Calculated properties

We ran WC on Sn₂InAlSr₂ (P6₃mc) (remark: doubtful: it includes the strain energy of another functional's geometry) and found that its energy of mixing ΔE_mix (reference states: SrInSn and SrAlSn, both in space group P63/mmc) is 7.27 meV atom⁻¹.